Computed values

crystal & case & method & remark & result \\
\hline
elementary step SiH₂I* → SiH₂* + I* at the Si/Ti-terminated (0001) surface of Ti₅Si₃ & - & rev-vdW-DF2 & not checked against measurements; the program warned about an electronic state & reaction energy relative to isolated adsorbed species, without coadsorbate interactions -1.06 eV \\
reaction Cu(hfac)(cod)(g) + 3/2 [Al(CH3)2Cl]2(g) + 10 H2(g) → CuAl(s) + 2 Al(CH3)3(g) + cod(g) + CH3CCH(g) + C2H4(g) + 3 HCl(g) + 2 H2O(g) + 6 HF(g) & cod: 1,5-cyclooctadiene, hfac: hexafluoroacetylacetonate & RPBE//rev-vdW-DF2 & this method missed its lab check, putting depositions too far uphill & reaction energy without zero-point or thermal corrections 0.24 eV; free energy of reaction, ΔGr, at 200 °C and a partial pressure of 1 bar for each gas -2.63 eV; free energy of reaction, ΔGr, at 300 °C and a partial pressure of 1 bar for each gas -3.42 eV; free energy of reaction, ΔGr, at 400 °C and a partial pressure of 1 bar for each gas -4.19 eV \\
otherwise hydrogen-covered Al₀.₅Ga₀.₅N(0001) surface & reaction NH3(g) + CH3* → NH2* + CH4(g) (exchange with a surface group; the molecule's H atom bonds to the surface group's C atom, and the rest of the molecule stays on the surface) at a surface Ga atom, H on three top atoms in four, a neighbouring Ga bears H, 1.02 nm² cell & transition-state theory on HSE06-D3(BJ)//r2SCAN+rVV10 & not checked against measurements; one random arrangement of the alloy & log10 surface reaction rate constant (s⁻¹, from the adsorbed state, 700 °C) 5.6; log10 surface reaction rate constant (s⁻¹, from the adsorbed state, 900 °C) 6.9; log10 surface reaction rate constant (s⁻¹, from the adsorbed state, 1100 °C) 7.9 \\
net reaction W(CH₃)₆(gas) + 6 H₂O₂(gas) → W(solid) + 6 CO₂(gas) + 15 H₂(gas) & - & CCSD(T) with measured sublimation enthalpies & - & ΔHr at 298 K -18.53 eV \\